Calculated properties

Compound  Case  Theory  Remark  Result
gaseous Al(MeCp)Me  name: methyl(methylcyclopentadienyl)aluminium  binary-encounter-Bethe (BEB) theory on Hartree-Fock orbitals with an ωB97M-V threshold  this method missed its lab check  peak total electron-impact ionisation cross-section 19.9 Å²
gaseous GaH2(OMe)  name: dihydrido(methoxo)gallium  binary-encounter-Bethe (BEB) theory on Hartree-Fock orbitals with an ωB97M-V threshold  this method missed its lab check  peak total electron-impact ionisation cross-section 8.03 Å²
gaseous SbH2(vinyl)  name: dihydrido(vinyl)antimony  binary-encounter-Bethe (BEB) theory on G0W0 levels//ωB97X-D3(BJ)  this method missed its lab check  peak total electron-impact ionisation cross-section 11.0 Å²
gaseous Ir(allyl)2  name: bis(allyl)iridium  binary-encounter-Bethe (BEB) theory on G0W0 levels//ωB97X-D3(BJ)  not checked against measurements  peak total electron-impact ionisation cross-section 24.9 Å²; position of the maximum in the electron ionisation cross-section 68 eV
gaseous SiHMe  name: hydrido(methyl)silicon  binary-encounter-Bethe (BEB) theory on Hartree-Fock orbitals with an ωB97M-V threshold  this method missed its lab check  peak total electron-impact ionisation cross-section 7.35 Å²
gaseous Si(NH3)  name: amminesilicon  binary-encounter-Bethe (BEB) theory on G0W0 levels//ωB97X-D3(BJ)  this method missed its lab check  peak total electron-impact ionisation cross-section 8.67 Å²
gaseous CoBr3  name: cobalt tribromide  binary-encounter-Bethe (BEB) theory on G0W0 levels//ωB97X-D3(BJ)  not checked against measurements  peak total electron-impact ionisation cross-section 15.3 Å²; position of the maximum in the electron ionisation cross-section 68 eV
gaseous GaH3(AsH3)  name: (arsine)trihydridogallium  binary-encounter-Bethe (BEB) theory on Hartree-Fock orbitals with an ωB97M-V threshold  this method missed its lab check  peak total electron-impact ionisation cross-section 9.48 Å²
gaseous BCl3(PH3)  name: trichloro(phosphine)boron  binary-encounter-Bethe (BEB) theory on Hartree-Fock orbitals with an ωB97M-V threshold  this method missed its lab check  peak total electron-impact ionisation cross-section 15.5 Å²
gaseous MoO2(OH)2  name: dihydroxodioxomolybdenum  binary-encounter-Bethe (BEB) theory on G0W0 levels//ωB97X-D3(BJ)  not checked against measurements  peak total electron-impact ionisation cross-section 11.3 Å²; position of the maximum in the electron ionisation cross-section 94 eV
gaseous SnMe2I  name: iododimethyltin  binary-encounter-Bethe (BEB) theory on G0W0 levels//ωB97X-D3(BJ)  this method missed its lab check  peak total electron-impact ionisation cross-section 16.9 Å²
gaseous AlF3(C2H4)  name: (ethylene)trifluoroaluminium  binary-encounter-Bethe (BEB) theory on Hartree-Fock orbitals with an ωB97M-V threshold  this method missed its lab check  peak total electron-impact ionisation cross-section 9.17 Å²
gaseous PS  name: phosphorus monosulfide  binary-encounter-Bethe (BEB) theory on Hartree-Fock orbitals with an ωB97M-V threshold  this method missed its lab check  peak total electron-impact ionisation cross-section 7.27 Å²
gaseous Mo(C6H6)2  name: bis(benzene)molybdenum  binary-encounter-Bethe (BEB) theory on G0W0 levels//ωB97X-D3(BJ)  not checked against measurements  peak total electron-impact ionisation cross-section 39.6 Å²; position of the maximum in the electron ionisation cross-section 66 eV
gaseous As(vinyl)2  name: divinylarsenic  binary-encounter-Bethe (BEB) theory on G0W0 levels//ωB97X-D3(BJ)  this method missed its lab check  peak total electron-impact ionisation cross-section 14.9 Å²
gaseous 2-C4F6  name: hexafluoro-2-butyne  binary-encounter-Bethe (BEB) theory on G0W0 levels//ωB97X-D3(BJ)  this method missed its lab check  peak total electron-impact ionisation cross-section 12.7 Å²
gaseous CF3NF2  name: pentafluoromethylamine  binary-encounter-Bethe (BEB) theory on G0W0 levels//ωB97X-D3(BJ)  this method missed its lab check  peak total electron-impact ionisation cross-section 8.70 Å²
gaseous As(SiH3)3  name: tris(silyl)arsine  binary-encounter-Bethe (BEB) theory on G0W0 levels//ωB97X-D3(BJ)  this method missed its lab check  peak total electron-impact ionisation cross-section 18.6 Å²
gaseous Sc(MeCp)2  name: bis(methylcyclopentadienyl)scandium  binary-encounter-Bethe (BEB) theory on G0W0 levels//ωB97X-D3(BJ)  not checked against measurements  peak total electron-impact ionisation cross-section 35.6 Å²; position of the maximum in the electron ionisation cross-section 70 eV
gaseous BeBr2  name: beryllium dibromide  binary-encounter-Bethe (BEB) theory on Hartree-Fock orbitals with an ωB97M-V threshold  this method missed its lab check  peak total electron-impact ionisation cross-section 9.56 Å²
gaseous InMe(NH2)  name: amido(methyl)indium  binary-encounter-Bethe (BEB) theory on Hartree-Fock orbitals with an ωB97M-V threshold  this method missed its lab check  peak total electron-impact ionisation cross-section 10.0 Å²
gaseous AlO2  name: aluminium dioxide  binary-encounter-Bethe (BEB) theory on G0W0 levels//ωB97X-D3(BJ)  this method missed its lab check  peak total electron-impact ionisation cross-section 6.29 Å²
gaseous AsOBr2  name: dibromooxoarsenic  binary-encounter-Bethe (BEB) theory on Hartree-Fock orbitals with an ωB97M-V threshold  this method missed its lab check; its ionization threshold is unsure  peak total electron-impact ionisation cross-section 11.6 Å²
gaseous Mg(OMe)2  name: dimethoxomagnesium  binary-encounter-Bethe (BEB) theory on Hartree-Fock orbitals with an ωB97M-V threshold  this method missed its lab check  peak total electron-impact ionisation cross-section 11.8 Å²
gaseous ZrH3Cl  name: chlorotrihydridozirconium  binary-encounter-Bethe (BEB) theory on G0W0 levels//ωB97X-D3(BJ)  not checked against measurements  peak total electron-impact ionisation cross-section 9.64 Å²; position of the maximum in the electron ionisation cross-section 65 eV
gaseous Mg(OAc)2  name: bis(acetato)magnesium  binary-encounter-Bethe (BEB) theory on G0W0 levels//ωB97X-D3(BJ)  this method missed its lab check  peak total electron-impact ionisation cross-section 17.4 Å²
gaseous Zn(OH)(hfac)  name: (hexafluoroacetylacetonato)(hydroxo)zinc  binary-encounter-Bethe (BEB) theory on Hartree-Fock orbitals with an ωB97M-V threshold  this method missed its lab check  peak total electron-impact ionisation cross-section 18.5 Å²
gaseous IrH(chd)  name: (1,3-cyclohexadiene)hydridoiridium  binary-encounter-Bethe (BEB) theory on G0W0 levels//ωB97X-D3(BJ)  not checked against measurements  peak total electron-impact ionisation cross-section 24.1 Å²; position of the maximum in the electron ionisation cross-section 69 eV
gaseous Si(CF3)F2  name: difluoro(trifluoromethyl)silicon  binary-encounter-Bethe (BEB) theory on G0W0 levels//ωB97X-D3(BJ)  this method missed its lab check  peak total electron-impact ionisation cross-section 9.66 Å²
gaseous AlFBr  name: bromofluoroaluminium  binary-encounter-Bethe (BEB) theory on Hartree-Fock orbitals with an ωB97M-V threshold  this method missed its lab check  peak total electron-impact ionisation cross-section 7.53 Å²
gaseous Ge(OMe)2  name: dimethoxogermanium  binary-encounter-Bethe (BEB) theory on Hartree-Fock orbitals with an ωB97M-V threshold  this method missed its lab check  peak total electron-impact ionisation cross-section 11.6 Å²
gaseous Ir(C5Me5)(C2H4)2  name: bis(ethylene)(pentamethylcyclopentadienyl)iridium  binary-encounter-Bethe (BEB) theory on G0W0 levels//ωB97X-D3(BJ)  not checked against measurements  peak total electron-impact ionisation cross-section 47.9 Å²; position of the maximum in the electron ionisation cross-section 70 eV